DFT results

Ba:HfO<sub>2</sub> in the antipolar Pbca phase, 3.12 cation% Ba, with compensating V_O on 1.56% of O sites, polar-phase (001) in-plane lattice, ε<sub>∥</sub> = +1%, this phase in its lowest-energy epitaxial orientation, single quasirandom Hf<sub>31</sub>BaO<sub>63</sub> supercell by PBEsol (remark: not checked against measurements) → minimum pseudocubic lattice parameter 4.973 Å, intermediate axis length of the pseudocubic unit cell 5.071 Å, longest pseudocubic lattice parameter 5.301 Å
aluminum-doped tetragonal ZrO<sub>2</sub> (space group P42/nmc) with Al on 6.25% of its cation sites and compensating vacancies on 1.56% of its O sites, polar-phase (111) in-plane lattice, ε<sub>∥</sub> = -2%, this phase in its lowest-energy epitaxial orientation, single quasirandom Zr<sub>30</sub>Al<sub>2</sub>O<sub>63</sub> supercell by PBEsol (remark: not checked against measurements) → minimum pseudocubic lattice parameter 5.046 Å, intermediate axis length of the pseudocubic unit cell 5.054 Å, longest pseudocubic lattice parameter 5.192 Å
Gd-doped m-ZrO<sub>2</sub> (P21/c), 12.5 cat% Gd, with 3.12% compensating O vacancies, polar-phase (001) in-plane lattice, ε<sub>∥</sub> = 0%, this phase in its lowest-energy epitaxial orientation, single quasirandom Zr<sub>28</sub>Gd<sub>4</sub>O<sub>62</sub> supercell by PBEsol (remark: not checked against measurements) → minimum pseudocubic lattice parameter 5.099 Å, intermediate axis length of the pseudocubic unit cell 5.279 Å, longest pseudocubic lattice parameter 5.327 Å
antipolar orthorhombic (Pbca) Hf0.5Zr0.5O2 with Cr on 6.25% of the cation sites and compensating vacancies on 1.56% of the O sites, stress-free, one quasi-random Hf15Zr15Cr2O63 cell by LDA (remark: not checked against measurements) → minimum pseudocubic lattice parameter 4.966 Å, intermediate axis length of the pseudocubic unit cell 5.003 Å, longest pseudocubic lattice parameter 5.162 Å
antipolar orthorhombic Hf<sub>0.5</sub>Zr<sub>0.5</sub>O<sub>2</sub> (Pbca) with 6.25 cat.% Al, 6.25 cat.% Ga and charge-compensating oxygen vacancies (3.12% of O sites), zero pressure, one Hf<sub>14</sub>Zr<sub>14</sub>Al<sub>2</sub>Ga<sub>2</sub>O<sub>62</sub> SQS by PBEsol (remark: not checked against measurements) → minimum pseudocubic lattice parameter 5.007 Å, intermediate axis length of the pseudocubic unit cell 5.038 Å, longest pseudocubic lattice parameter 5.168 Å
antipolar orthorhombic (Pbca) ZrO2 with Al on 3.12% of the cation sites, Sc on 3.12% of the cation sites and compensating vacancies on 1.56% of the O sites, stress-free, one quasi-random Zr30AlScO63 cell by PBEsol (remark: not checked against measurements) → minimum pseudocubic lattice parameter 5.015 Å, intermediate axis length of the pseudocubic unit cell 5.069 Å, longest pseudocubic lattice parameter 5.230 Å
C-substituted Pbca Hf<sub>0.5</sub>Zr<sub>0.5</sub>O<sub>2</sub> (antipolar orthorhombic), C/(all cations) = 3.12%, zero pressure, one Zr<sub>16</sub>Hf<sub>15</sub>CO<sub>64</sub> SQS by r2SCAN+rVV10 (remark: not checked against measurements) → minimum pseudocubic lattice parameter 5.021 Å, intermediate axis length of the pseudocubic unit cell 5.072 Å, longest pseudocubic lattice parameter 5.237 Å
Tb-doped m-Hf<sub>0.5</sub>Zr<sub>0.5</sub>O<sub>2</sub> (P21/c), 12.5 cat% Tb, with 3.12% compensating O vacancies, zero pressure, one Hf<sub>14</sub>Zr<sub>14</sub>Tb<sub>4</sub>O<sub>62</sub> SQS by PBEsol (remark: not checked against measurements) → minimum pseudocubic lattice parameter 5.163 Å, intermediate axis length of the pseudocubic unit cell 5.217 Å, longest pseudocubic lattice parameter 5.314 Å